DFT results

PbSbAsO6 (space group P-31c)
functional: DFT-LDA
remark: doubtful: it includes the strain energy of another functional's geometry
excess enthalpy over a mechanical mixture of P3̄1m PbAs₂O₆ and P3̄1m PbSb₂O₆: 12.15 meV atom⁻¹

Sc5InN6 (space group P-3m1), Si substituting for In, 1 in 4
functional: DFT-LDA
remark: doubtful
substitution energy E_sub: -1.5 eV